Calculated properties

Calculations on Mg on Ga's site in β-Ga2O3 (C2/m) (charge -1, on the Ga site with 6 O at 1.94 to 2.07 Å, atom: O with 2 Ga at 1.81 to 1.90 Å and 1 Mg at 2.02 Å, 2.0 Å from the defect) with PBEsol ΔSCF on r2SCAN geometries (remark: such values missed their lab check) yield a core-level O 1s binding-energy shift (relative to the same site in the perfect crystal) of -0.87 eV and a core-level O 1s binding-energy shift (relative to the mean over O's sites in the perfect crystal) of -1.09 eV.
With RPBE, we obtain for SiH3Me adsorbed on bare Cu(111) (coverage 1.14 per nm², intact) a shortest bond from adsorbate H to surface Cu of 1.66 Å.
With DD-PBE0 on HSE06 geometries, we obtain for copper at the hafnium position (CuHf) in ordered Hf0.5Zr0.5O2 (Pc) (polar orthorhombic phase, Hf and Zr in alternate (001) planes, charge -2, spin 1/2, about C1 symmetry, nucleus: Zr with 7 O at 2.02 to 2.37 Å, 3.62 Å from the atom with the most spin) (remark: hardly checked against measurements for such a metal; the isotropic part lacks core polarization) an axial ⁹¹Zr hyperfine coupling b (A∥ = a + 2b) of -0.35 MHz.
With DFT (r2SCAN), we obtain for an In atom (bonded to 6 O; 3.59 Å from the defect) at interstitial H (charge -1; as H on metal; nearest metals Zn at 1.7 Å, In at 1.9 Å, Zn at 2.4 Å, In at 3.1 Å and Ga at 3.5 Å) in amorphous InGaZnO4 (remark: such values missed their lab check, which had only other elements; a learned potential made the glass; usually not the lowest form at this charge) a quadrupole coupling C_Q of ¹¹⁵In of -143 MHz and a field-gradient asymmetry η of 0.80.
Calculations on adsorbed SiFI3 on Si/Ti-terminated Ti5Si3(0001) with RPBE//rev-vdW-DF2 (remark: the same calculation in rev-vdW-DF2 missed its lab check on binding energies; some starts fell apart, so it may be short-lived) yield a harmonic free energy of adsorption at 10 Pa (200 °C) of 0.73 eV, a harmonic free energy of adsorption at 10 Pa (300 °C) of 0.98 eV and a harmonic free energy of adsorption at 10 Pa (400 °C) of 1.22 eV.
With transition-state theory on optB88-vdW//r2SCAN+rVV10, we obtain for the reaction N-H* + AlEt3 → N-AlEt2* + C2H6 (AlEt3 = triethylaluminium) on a-Si3N4 with 4.3 NH2/nm² and 4.3 NH/nm² (1.16 nm² cell, gas at 10 Pa) (remark: r2SCAN+rVV10 missed its lab check on sticking probabilities; its edge-sharing tetrahedra may be unusually reactive; one patch of a glass that a learned potential made; the slab has a lower form) a Arrhenius activation energy of the reaction from the adsorbed state (250 °C) of 0.92 eV, a log10 of the rate constant of the reaction from the adsorbed state in s⁻¹ (250 °C) of 3.4, a log10 of the reverse rate constant in s⁻¹ (250 °C) of 1.0 and a log10 of the reaction probability per collision (250 °C) of -0.1.
With PBE0-D3(BJ)//ωB97X-D3(BJ), we obtain for the EI fragmentation Hf(SH)3 + e⁻ → [SH]⁺ + Hf(SH)2 + 2e⁻ (gas phase) (remark: not checked against measurements) a thermochemical threshold energy at 0 K of 14.35 eV.
With DFT (r2SCAN), we obtain for nitrogen at an interstitial site (N(i)) in baddeleyite-type hafnium dioxide (remark: the spin is unsure; a lower state may be missing) a local moment on the N atom (charge 0, in its PAW sphere) of 0.49 μB.